Computed values

[r²SCAN] Hf2ZrFeCu2Al3 in Amm2: electrons per atom (filled shells, Cu 3d) = 9.6, band centre from the Fermi level (filled shells, Cu 3d) = -3.65 eV, electrons per atom (filled shells, Al 3p) = 2.5, band centre from the Fermi level (filled shells, Al 3p) = -3.03 eV